First-principles data

compound; space group; system; functional; remark; result
ordered Ga0.75Al0.25P; P-43m, #215; Co at an interstitial site, ordered alloy, under the most favorable growth conditions for the defect, Δμ_Co = -0.33 eV relative to the elemental phase; r2SCAN with HSE06 band edges; "a lower state may be missing; the defect may not keep this charge in a larger cell; not checked against measurements"; formation energy with Fermi level at valence band top (charge -2) 7.28 eV
GeAsSe; Pnna, #52; I substitutional on Se, μ_i = μ_i(pure element) for every species; HSE; not checked against measurements; formation energy with Fermi level at valence band top (charge +1) -0.07 eV
ordered AlSb0.75As0.25; P-43m, #215; Cd substitutional on Al, chemically ordered alloy, growth conditions giving the lowest formation energy, Δμ(Cd) = 0 eV, Δμ(Al) = -0.32 eV with respect to elemental Cd and Al; r2SCAN+rVV10 with HSE06 band edges; "the defect may not keep this charge in a larger cell; not checked against measurements"; formation energy with Fermi level at valence band top (charge +1) 1.71 eV
MgAl2O4 spinel; Fd-3m; interstitial Ar, in the growth that favours it most, with chemical potentials relative to the elements of 0 eV for Ar; r2SCAN with HSE06 band edges; "not converged with the cell's size; a lower state may be missing; not checked against measurements"; "formation energy with Fermi level at valence band top (charge 0) 9.00 eV; formation energy with Fermi level in mid gap 9.00 eV"
ordered Ga0.5Al0.5Sb; P-4m2, #115; H at an interstitial site, ordered alloy, under the most favorable growth conditions for the defect, Δμ_H = -0.71 eV relative to the elemental phase; r2SCAN+rVV10 with HSE06 band edges; "a lower state may be missing; not checked against measurements"; "formation energy with Fermi level at valence band top (charge +1) 1.47 eV; formation energy with Fermi level at valence band top (charge 0) 2.34 eV; formation energy with Fermi level at valence band top (charge -1) 2.43 eV; formation energy with Fermi level in mid gap 1.89 eV"
ordered Mg0.5Zn0.5O; Pmc21, #26; Cr substitutional on Mg, chemically ordered alloy, growth conditions giving the lowest formation energy, Δμ(Cr) = -1.46 eV, Δμ(Mg) = -2.66 eV with respect to elemental Cr and Mg; r2SCAN with HSE06 band edges; "the host itself is unstable; the chemical potentials are unsure; an unsure finite-size correction; not checked against measurements"; formation energy with Fermi level at valence band top (charge +3) -3.79 eV
zircon (ZrSiO4); -; Pd substitutional on Si, under the most favourable growth conditions for the dopant, Δμ_Pd = -0.08 eV and Δμ_Si = -7.11 eV relative to the elemental phases; r2SCAN with HSE06 band edges; "not converged with the cell's size; not checked against measurements"; "formation energy with Fermi level at valence band top (charge +2) 2.44 eV; formation energy with Fermi level at valence band top (charge +1) 2.82 eV; formation energy with Fermi level at valence band top (charge 0) 4.25 eV; formation energy with Fermi level at valence band top (charge -1) 6.63 eV; formation energy with Fermi level at valence band top (charge -2) 10.28 eV; formation energy with Fermi level at valence band top (charge -3) 15.15 eV"
zinc-blende ZnS; F-43m; Sn on S's site, in the growth that favours it most, with chemical potentials relative to the elements of 0 eV for Sn and -1.97 eV for S; r2SCAN with HSE06 band edges; not checked against measurements; "formation energy with Fermi level at valence band top (charge +2) 0.70 eV; formation energy with Fermi level at valence band top (charge +1) 1.36 eV; formation energy with Fermi level at valence band top (charge 0) 2.98 eV; formation energy with Fermi level at valence band top (charge -1) 5.28 eV; formation energy with Fermi level at valence band top (charge -2) 8.33 eV; formation energy with Fermi level in mid gap 2.98 eV"
2H-molybdenum(IV) selenide; -; Pt at an interstitial site, growth conditions chosen to minimise the dopant's formation energy, Pt chemical potential -0.12 eV referenced to the element; r2SCAN+rVV10 with HSE06 band edges; "a lower state may be missing; not checked against measurements"; "formation energy with Fermi level at valence band top (charge 0) 2.08 eV; formation energy with Fermi level at valence band top (charge -1) 4.01 eV; formation energy with Fermi level in mid gap 2.08 eV"
InAl3P4; P-43m; Re on Al's site, an ordered alloy, in the growth that favours it most, with chemical potentials relative to the elements of -0.13 eV for Re and -0.83 eV for Al; r2SCAN with HSE06 band edges; not checked against measurements; "formation energy with Fermi level at valence band top (charge +3) 1.63 eV; formation energy with Fermi level at valence band top (charge +2) 1.24 eV; formation energy with Fermi level at valence band top (charge +1) 1.67 eV; formation energy with Fermi level at valence band top (charge 0) 2.68 eV; formation energy with Fermi level at valence band top (charge -1) 4.77 eV; formation energy with Fermi level at valence band top (charge -2) 7.53 eV"
zinc-blende ZnSe; F-43m; Mn on Zn's site, in the growth that favours it most, with chemical potentials relative to the elements of -1.87 eV for Mn and -1.55 eV for Zn; r2SCAN with HSE06 band edges; not checked against measurements; "formation energy with Fermi level at valence band top (charge 0) 0.11 eV; formation energy with Fermi level in mid gap 0.11 eV"
ferroelectric lithium metatantalate; R3c, #161; vanadium substitutional on Ta, under the most favourable growth conditions for the dopant, Δμ_V = -6.2 eV and Δμ_Ta = -8.15 eV relative to the elemental phases; r2SCAN with HSE06 band edges; not checked against measurements; "formation energy with Fermi level at valence band top (charge +4) -3.52 eV; formation energy with Fermi level at valence band top (charge +3) -2.70 eV; formation energy with Fermi level at valence band top (charge +2) -1.61 eV; formation energy with Fermi level at valence band top (charge 0) 0.67 eV; formation energy with Fermi level at valence band top (charge -1) 3.99 eV; formation energy with Fermi level at valence band top (charge -2) 7.71 eV"
ordered GeSe0.25S0.75; P-1, #2; Si substitutional on Se, chemically ordered alloy, growth conditions giving the lowest formation energy, Δμ(Si) = -1.06 eV, Δμ(Se) = -0.48 eV with respect to elemental Si and Se; r2SCAN+rVV10 with HSE06 band edges; "not converged with the cell's size; not checked against measurements"; formation energy with Fermi level at valence band top (charge -1) 3.82 eV
galena (lead monosulfide); -; K substitutional on Pb, under the most favourable growth conditions for the dopant, Δμ_K = -1.98 eV and Δμ_Pb = -1.04 eV relative to the elemental phases; r2SCAN+rVV10 with HSE06 band edges + a hydrogenic model with r2SCAN's band mass; not checked against measurements; formation energy with Fermi level at valence band top (charge 0) -0.08 eV